First-principles data

Within r²SCAN on HSE06 geometries, B replacing Ga in wurtzite gallium nitride (charge +1, spin 1/2, about C3v symmetry, nucleus: Ga with 4 N at 1.95 Å, 2.96 Å from the atom with the most spin) (remark: the isotropic part lacks core polarization; in a test radical the isotropic part was over 25% off the all-electron value) is found to have a ⁶⁹Ga isotropic hyperfine coupling of -6.85 MHz and an axial hyperfine coupling constant b of ⁶⁹Ga (with A∥ = a + 2b) of 0.25 MHz.